We ran ωB97X-D3(BJ) on the pre-reaction complex of the gas-phase oxidative addition Mo(C6H6)(CO)2 + CH3OH → MoH(C6H6)(CH3O)(CO)2 (2S+1 = 1) and found that its interatomic distance R(O-H) for the bond cleaved during the reaction is 0.96 Å, its O-H MBO (bond broken on reaction) is 0.94, its d(Mo–O) for the bond formed by the reaction is 2.30 Å, its Mayer bond order of the Mo–O bond formed in the reaction is 0.26, its d(Mo–H) for the bond formed by the reaction is 2.70 Å and its Mayer bond order of the Mo–H bond formed in the reaction is 0.00.